[SevenNet-l3i5 (machine-learned potential)] orthorhombic HfPdSiW (Pmmm), at 10 GPa (remark: doubtful: it relaxed to a cell whose proportions differ from the given one's by over 8%; without LO-TO splitting): highest-frequency Γ mode without LO–TO splitting = 286 1/cm
[PET-OMat-S (machine-learned potential)] trigonal ordered Hg₀.₃₇₅Zn₀.₆₂₅Se (P3m1) (remark: without LO-TO splitting): highest-frequency Γ mode without LO–TO splitting = 218 1/cm
[SevenNet-0+D3(BJ) (machine-learned potential)] tetragonal Br₂Li₄SrTe₂ (P4/mmm) (remark: without LO-TO splitting): highest-frequency Γ mode without LO–TO splitting = 345 1/cm
[DFT-LDA] monoclinic HfPtS₄ (P2/m) (remark: without LO-TO splitting): highest-frequency Γ mode without LO–TO splitting = 356 1/cm
[DFT (PBEsol)] trigonal Cd₂MgS₂Se (P3m1), -0.8% biaxial strain in the (11-20) plane (remark: without LO-TO splitting): highest-frequency Γ mode without LO–TO splitting = 347 1/cm
[DFT (PBE)] fct FePt, -0.8% biaxial strain in the (001) plane (remark: without LO-TO splitting): highest-frequency Γ mode without LO–TO splitting = 228 1/cm
[DFT (PBEsol)] Ga5AlP5Sb (P3m1) (remark: without LO-TO splitting): highest-frequency Γ mode without LO–TO splitting = 431 1/cm
[MACE-MPA-0 (machine-learned potential)] tetragonal BaO₆PbZr₂ (I-42m) (remark: without LO-TO splitting): highest-frequency Γ mode without LO–TO splitting = 743 1/cm
[EAM (force field)] monoclinic ordered W₀.₁₂₅Mo₀.₈₇₅ (P2/m) (remark: without LO-TO splitting): highest-frequency Γ mode without LO–TO splitting = 287 1/cm
[SevenNet-l3i5 (machine-learned potential)] MoN (P63mc) (remark: without LO-TO splitting): highest-frequency Γ mode without LO–TO splitting = 644 1/cm
[DFT (PBE)] monoclinic Cu₂InLaO₄ (C2/m), -2% biaxial strain in the (001) plane (remark: without LO-TO splitting): highest-frequency Γ mode without LO–TO splitting = 645 1/cm
[DFT (PBEsol)] BaTe3 (P-421m), +2.4% uniaxial strain along [100] (remark: without LO-TO splitting): highest-frequency Γ mode without LO–TO splitting = 146 1/cm
[r2SCAN+rVV10] CdI2-type Se₂Sn, +2.4% biaxial strain in the (0001) plane (remark: without LO-TO splitting): highest-frequency Γ mode without LO–TO splitting = 239 1/cm
[MACE-MPA-0 (machine-learned potential)] orthorhombic Be₃O₄Zn (Amm2) (remark: without LO-TO splitting): highest-frequency Γ mode without LO–TO splitting = 879 1/cm
[CHGNet 0.3.0 (machine-learned potential)] BaZnVO4 (I4mm) (remark: without LO-TO splitting): highest-frequency Γ mode without LO–TO splitting = 690 1/cm
[MACE-MPA-0 (machine-learned potential)] monoclinic AlO₆ScY₂ (Cm) (remark: without LO-TO splitting): highest-frequency Γ mode without LO–TO splitting = 771 1/cm